Simulation summary

r²SCAN+rVV10 run on B4As3P (Pmn21) finished: bulk modulus = 151 GPa
r²SCAN+rVV10 run on ThHfO4 (P2/c), (111) surface finished: E_surf = 1.48 J/m2